First-principles data

(110)-oriented Ti3P-type Ta3Si surface by DFT (r2SCAN) (remark: on (110), with the saddle 0.58 eV below the gas) => barrier to splitting gaseous H2 in r2SCAN 0.00 eV
(103)-oriented Ni2HoGe2 surface in I4/mmm by DFT (r2SCAN) (remark: on (103), nearest to Ni) => barrier to splitting gaseous H2 in r2SCAN 0.19 eV, barrier to splitting adsorbed H2 in r2SCAN 0.44 eV, transition-state energy for splitting H2 in r2SCAN 0.19 eV, energy of H2's fragments side by side in r2SCAN 0.14 eV
PtGaAl in R-3m, (0001) surface by DFT (r2SCAN) => barrier to splitting gaseous H2 in r2SCAN 0.59 eV, transition-state energy for splitting H2 in r2SCAN 0.59 eV, energy of H2's fragments side by side in r2SCAN 0.22 eV
(210)-oriented PtTiSi surface in Pnma by DFT (r2SCAN) (remark: on (210), nearest to Si and Ti) => barrier to splitting gaseous H2 in r2SCAN 0.07 eV, barrier to splitting adsorbed H2 in r2SCAN 0.43 eV, transition-state energy for splitting H2 in r2SCAN 0.07 eV, energy of H2's fragments side by side in r2SCAN -0.03 eV